Calculated properties

We ran one-shot HSE06 on r²SCAN+rVV10 orbitals and geometries on a freestanding (101)-oriented HfO₂ thin film 8 cation layers thick, cut from the ferroelectric orthorhombic Pca2_1 phase (polar axis ∥ c, 1×2 cell (73 Å²), F⁻ added on the (+) face and O→F substitution on the (−) face, 3 each per cell) (remark: this method missed its lab check; the k-mesh can miss a band edge) and found that its bulk-referenced IP on the positive side of the polarization is 9.16 eV and its ionisation energy from the bulk band edge (polarisation's negative face) is 7.92 eV.
When a T-phase (P42/nmc) ZrO₂ (112) film with 8 layers of metal ions and vacuum on both sides (indices referred to a 3.6 × 3.6 × 5.2 Å cell, 1 × (2 N substituting for 3 O) per 37 Å² surface cell on each side) is calculated with r²SCAN+rVV10 (remark: the same calculation in HSE06 missed its lab check; it may have no barrier to the lower form; only metastable; the k-mesh can miss a band edge), the bulk-referenced IP of the surface with the higher vacuum energy is 6.13 eV and the E_vac − E_VBM(bulk) on the side with the lower vacuum level is 5.94 eV.
When a freestanding (101)-oriented Hf₀.₅Zr₀.₅O₂ thin film 8 cation layers thick, cut from the ferroelectric orthorhombic Pca2_1 phase (polarization along c, alternating Hf and Zr planes, 1 F⁻ adsorbed on the positive surface and as many H⁺ on the negative surface per 37 Å² cell) is calculated with HSE06 on r²SCAN+rVV10 geometries (remark: not checked against measurements; sensitive to the arrangement of H; the k-mesh can miss a band edge), the ionization energy (IE) of the surface toward which the polarization points is 7.62 eV, the E_vac − E_VBM at the negative polar surface is 6.68 eV, the E_ea (positively polarised face) is 2.33 eV, the depth of the conduction band minimum below the vacuum level of the negative polar face is 1.38 eV and the calculated energy band gap (counting any surface states) is 5.30 eV.